1. In2Se5 (space group I4/m), (110) surface, ending in half a plane of Se over Se and In2Se2, from the bulk band edges: r2SCAN+rVV10 electron affinity 4.4 eV
2. monoclinic Sr₂Co(BO₃)₂ (space group C2/m, #12), (20-1) slab, outermost layer O, subsurface B, from the bulk band edges: HSE06 electron affinity 2.4 eV
3. pyrite-type ZnS₂, (100) slab, outermost layer S, subsurface Zn, from the bulk band edges: HSE06 electron affinity 3.2 eV
4. tetragonal Ba₂CoGe₂O₇ (space group P-42₁m, #113), (110) slab, outermost layer Ba, subsurface 2 O, from the bulk band edges: HSE06 electron affinity 0.7 eV
5. orthorhombic BaZn(CN₂)₂ (space group Pbca, #61), (001) slab, outermost layer N, subsurface C, from the bulk band edges: r²SCAN electron affinity 2.2 eV
6. cubic ErPtSb (space group F-43m, #216), (311) slab, outermost layer a half layer of Er, subsurface Pt, from the bulk band edges: HSE06 (remark: 4f levels left out) electron affinity 2.9 eV
7. BaGa2O4 (space group P6322), (0001) surface, ending in BaO over Ga, from the bulk band edges: HSE06 electron affinity 1.5 eV
8. goethite (FeO(OH)) (space group Pnma, #62), (001) slab, outermost layer H, subsurface a half layer of O, a half layer of O and Fe, from the bulk band edges: r2SCAN+U electron affinity 4.8 eV